Calculated properties

monoclinic Ta8Sn in C2/m, (010) slab, slab: large by RPBE => DFT-RPBE adsorption energy E_ads of H -0.93 eV, OH adsorption energy (RPBE) -1.672 eV, ΔE(*H) − ΔE(*OH) (GGA-RPBE) 0.74 eV
monoclinic La3Ru2Ga2 in P21/m, (100) slab by RPBE => DFT-RPBE adsorption energy E_ads of H -0.598 eV, CO adsorption energy (RPBE) -1.71 eV, ΔE(*H) − ΔE(*CO) (GGA-RPBE) 1.11 eV